Simulation summary

Q: What does LDA on r2SCAN+rVV10 geometries give for a slab model of the monoclinic ZrO₂ (110) surface (P21/c, free-standing, 8 cation layers) (NH substituted for O on both faces, 3 per face per 39 Å² cell) (remark: not checked against measurements)?
A: The surface energy σ (mean of both faces, relative to the crystal and free NH3 and H2O at 0 K) is 2.9 J/m², the E_rel w.r.t. bulk monoclinic P21/c, NH₃(g) and H₂O(g) at 0 K is 858.4 meV per cation and the total-energy change per substitution of NH for O on the bare film, with uptake of NH₃ and release of H₂O (negative when energetically favoured) is 1.036 eV.

Q: What does PBEsol on r2SCAN+rVV10 geometries give for a free-standing (010) film of 6 cation layers cut from polar orthorhombic (Pca21) HfO2 (polar axis c, with 1 × (O replaced by NH) on each face per 26 Å² cell) (remark: not checked against measurements)?
A: The surface energy σ (mean of both faces, relative to the crystal and free NH3 and H2O at 0 K) is 2.6 J/m², the E_rel w.r.t. bulk monoclinic P21/c, NH₃(g) and H₂O(g) at 0 K is 777.0 meV per cation, the bulk energy difference ΔE, parent phase minus monoclinic (P21/c) phase is 60.0 meV per cation and the total-energy change per substitution of NH for O on the bare film, with uptake of NH₃ and release of H₂O (negative when energetically favoured) is 1.155 eV.